DFT results

Calculations on Sc5GaTe4 in I4/m with HSE06 with spin-orbit coupling yield a log10 of the conduction electrons per cm³ at 300 K by HSE06 of 21.46. With r2SCAN meta-GGA, we obtain for the (10-14) surface of Zr3N2 in R-3c a surface energy of 2.25 J/m². With Boltzmann equation in PET-MAD, on a structure that the potential relaxed and DFT didn't, we obtain for magnesium silicon nitride in Pna21 (temperature: 300) a share of the lattice thermal conductivity that is tunnelling between modes at 300 K by the Boltzmann equation in a learned potential of 0.69 %, a share of the heat-carrying phonons' scattering that is by four-phonon collisions at 300 K by the Boltzmann equation in a learned potential of 2.0 %, a free path beyond which half of the heat is carried at 300 K by the Boltzmann equation in a learned potential of 181.1 nm, a lattice thermal conductivity along a at 300 K by the Boltzmann equation in a learned potential of 46.24 W/(m K), a lattice thermal conductivity along b at 300 K by the Boltzmann equation in a learned potential of 49.84 W/(m K) and a lattice thermal conductivity along c at 300 K by the Boltzmann equation in a learned potential of 49.51 W/(m K). With r2SCAN meta-GGA, we obtain for RbLaCdTe3 in Cmcm an electron-phonon coupling λ with 0.1 holes per atom in r2SCAN of 0.33, a logarithmic mean energy of the phonons that couple with 0.1 holes per atom in r2SCAN of 5.3 meV, a superconducting temperature by anisotropic theory with 0.1 holes per atom in r2SCAN of 0.0 K and a superconducting temperature with 0.1 holes per atom in r2SCAN of 0.0 K.